First-principles data

α-Al2O3 [R-3c], Ca on Al's site next to La on Al's site, charge 0, spin 1/2, about C1 symmetry, nucleus: O with 2 Al at 1.87 to 1.92 Å, 1 O at 2.14 Å, 1 La at 2.18 Å and 1 Ca at 2.24 Å, 2.14 Å from the atom with the most spin
functional: DD-PBE0 on HSE06 geometries
isotropic ¹⁷O HFCC: -79.8 MHz
electron–nuclear dipolar coupling constant T for ¹⁷O (A∥ = A_iso + 2T): -70.9 MHz
electric quadrupole interaction constant eQV_zz/h of O-17: -7.12 MHz
Voronoi atomic spin population ρ: 0.418 electrons

m-hafnium(IV) oxide, missing O atom complexed with a W atom occupying a Hf lattice site, charge -1, spin 3/2, on the O site with 3 Hf at a mean 2.08 Å, about C1 symmetry, nucleus: O with 1 W at 2.02 Å and 2 Hf at 2.02 to 2.09 Å, 2.02 Å from the atom with the most spin
functional: HSE
isotropic ¹⁷O HFCC: 1.43 MHz
electron–nuclear dipolar coupling constant T for ¹⁷O (A∥ = A_iso + 2T): 1.96 MHz
electric quadrupole interaction constant eQV_zz/h of O-17: -1.89 MHz
electric field gradient asymmetry parameter: 0.42
Voronoi atomic spin population ρ: 0.119 electrons
s-projected spin magnetization within the atom's PAW sphere: -0.001 electrons

monoclinic zirconium(IV) oxide [P2_1/c, No. 14], F at an interstitial site complexed with a Ge atom occupying a Zr lattice site, charge 0, spin 1/2, about C1 symmetry, nucleus: O with 1 O at 2.07 Å and 3 Zr at 2.10 to 2.16 Å, 2.07 Å from the atom with the most spin
functional: DD-PBE0 on HSE06 geometries
remark: a lower, rearranged state exists
isotropic ¹⁷O HFCC: -49.2 MHz
electron–nuclear dipolar coupling constant T for ¹⁷O (A∥ = A_iso + 2T): -60.8 MHz
electric quadrupole interaction constant eQV_zz/h of O-17: -4.06 MHz
Voronoi atomic spin population ρ: 0.363 electrons